First-principles data

Formula & Space group & Case & Functional & Remark & Result \\
\hline
tavorite FLiNiO$_4$S & - & V$_{Ni}^{×}$ defect (site 2 of 2), 32-atom supercell & r²SCAN-L & - & net spin magnetisation per cell 4 μ_B; maximum local spin moment 1.910 μ_B \\
LaSnO & P4/nmm & (100) surface, 8.1 Å film & LDA & doubtful: it includes the strain energy of another functional's geometry & E$_{surf}$ 0.74 J m-2 \\
Al$_2$Cu$_3$Ni$_3$ & R3m & - & LDA & - & electronic DOS in a window of about ±0.4 eV centered on the Fermi energy 0.524 states/eV per atom \\
Br$_6$Cs$_2$Ge & Fm$\bar{3}$m & (110) surface, 3.8 Å slab & PBEsol+D3 & - & ionization potential (IP) 6.00 eV \\
K2TeS3 & P21/c & Sb substituting for Te, 1 in 4 & DD-r²SCANH & - & calculated gap between the highest occupied and lowest unoccupied levels 2.202 eV; net spin magnetisation per cell 1 μ_B; maximum local spin moment 0.274 μ_B \\
ordered Cd$_{0.2}$Zn$_{0.8}$Te & Cm & In$_{Cd}$ defect, 1 of 5 replaced & HSE06 & - & calculated gap between the highest occupied and lowest unoccupied levels 0.000 eV \\
La$_2$O$_2$Sn$_3$Y$_4$ & I4/mmm & Y$_{Sn}^{×}$ defect (8-fold site), 33-atom supercell & r2SCAN & - & average outward movement of the atoms coordinating the defect site 0.102 angstrom; max. displacement of host atoms 0.166 angstrom \\
F$_6$Na$_2$Sn & P$\bar{3}$1m & Cl$_{F}$ defect, 1 of 36 replaced & LDA & doubtful: it includes the strain energy of another functional's geometry & energy of substitution 2.42 eV \\
C$_7$Nb$_2$Ta$_2$V$_3$ & R$\bar{3}$m & Pb$_{V}$ defect (site 2 of 2), 11.1% Pb-doped & r2SCAN & - & lattice parameter along the a axis 3.113 angstrom; c-axis lattice parameter 52.92 angstrom; avg. dopant–NN distance (6 neighbors) 2.305 angstrom; per-atom volume change ΔV/V$_0$ 3.162 % \\
Nb2C & P-3m1 & - & PBEsol & - & electronic DOS in a window of about ±0.2 eV centered on the Fermi energy 0.482 states/eV per atom; Fermi-surface average of v$_F$ 2.758 10⁵ m/s \\
AlCuTe$_2$ & I$\bar{4}$2d & Pd$_{Al}$ defect, 1 of 8 replaced & PBEsol+DMFT & - & largest persistent d-electron local moment in the paramagnet 0.046 μ_B; largest unscreened (instantaneous) d-shell local moment 0.541 μ_B \\
GaInN$_4$Sc$_2$ & R3m & In$_{Ga}^{×}$ defect, pure-element reservoirs, 32-atom supercell & r²SCAN+D3(BJ)-ATM & - & formation energy E$_f$ 0.66 eV \\
N$_3$WY & Cmcm & (001) surface, 12.0 Å slab & WC & doubtful: it includes the strain energy of another functional's geometry & E$_{surf}$ 1.30 J m-2 \\
Hf4InC2As & P-6m2 & neutral C-on-As antisite, 32-atom cell & HSE06 & - & electronic DOS in a window of about ±0.4 eV centered on the Fermi energy 0.320 states/eV per atom \\
AgCuGeHgSe$_4$ & I$\bar{4}$ & Ga$_{Hg}$ defect, 1 of 4 replaced & HSE06 & - & calculated gap between the highest occupied and lowest unoccupied levels 0.000 eV \\
As$_3$TeY$_4$ & Pmmm & - & r2SCAN & - & electronic DOS in a window of about ±0.4 eV centered on the Fermi energy 0.237 states/eV per atom \\
BrCl$_2$IMn$_2$ & Cm & - & rVV10 & - & maximum local spin moment 4.473 μ_B \\
Mo$_3$S$_6$Te$_2$W & P3m1 & Cr$_{Mo}$ defect (site 1 of 3), 1 of 9 replaced & r2SCAN & doubtful: it includes the strain energy of another functional's geometry & energy of substitution 1.35 eV \\
o-P$_2$Si & Pnma & free-standing 2D crystal, number of layers: 2 & EV93 & - & electron band mass 0.26 mₑ \\
AlLaO$_6$W & P312 & - & B3LYP & - & calculated largest energy gap near the Fermi level 4.898 eV; calculated gap between the highest occupied and lowest unoccupied levels 4.898 eV \\
C$_2$Ga$_2$Mo$_3$V & P3m1 & - & SG4 & - & electronic DOS in a window of about ±0.2 eV centered on the Fermi energy 0.674 states/eV per atom \\
Cs7RbAs2I2 & Pm & - & r2SCAN & - & volumetric mass density 3.369 g/cm3; mean NN distance 3.624 angstrom; lattice parameter along the a axis 10.73 angstrom; lattice constant b 6.327 angstrom; c-axis lattice parameter 10.96 angstrom; β (conventional cell) 109.9 degrees \\
rocksalt AsNp & - & (001) surface, 8.6 Å slab & r2SCAN & - & E$_{surf}$ 0.67 J m-2 \\
BaCu2Te2 & Pnma & (010) surface, 4.4 Å film & HSEsol & - & ionization potential (IP) 4.44 eV \\
CuPS & Pnma & Cu$_{i}^{×}$ defect, 24-atom supercell & HSE06 & - & electronic DOS in a window of about ±0.4 eV centered on the Fermi energy 0.075 states/eV per atom \\
CaO$_4$Sc$_2$ & Cmcm & - & BEEF-vdW & doubtful: it includes the strain energy of another functional's geometry & formation enthalpy -3.45 eV per atom \\
Ag$_2$Ni$_3$Pd$_3$Sn$_4$ & P2/m & V$_{Pd}^{×}$ defect (14-fold site), 24-atom supercell & BEEF-vdW & - & electronic DOS in a window of about ±0.4 eV centered on the Fermi energy 0.408 states/eV per atom \\
Al$_2$Sn$_4$Sr$_3$ & C2/m & - & HSE06 & - & electronic DOS in a window of about ±0.4 eV centered on the Fermi energy 0.124 states/eV per atom \\
HfPd$_4$Ti$_4$Zr$_3$ & I4mm & - & r2SCAN & - & volumetric mass density 8.254 g/cm3; mean NN distance 2.811 angstrom; lattice parameter along the a axis 4.501 angstrom; c-axis lattice parameter 21.24 angstrom; average bond length from Zr to its 14 closest atoms 3.095 angstrom; average bond length from Hf to its 14 closest atoms 3.075 angstrom \\
SC16 AsGa & - & W$_{Ga}$ defect, 1 of 16 replaced & N12 & doubtful: it includes the strain energy of another functional's geometry & energy of substitution 3.17 eV \\
PtTa$_5$ & Cmmm & (010) surface, 6.7 Å slab & EAM (force field) & - & E$_{surf}$ 2.10 J m-2 \\
Co5NiCu4 & P3m1 & - & PET-OMat-S (machine-learned potential) & - & C$_{44}$ 53.46 GPa; isotropic Poisson ratio (VRH) 0.316 \\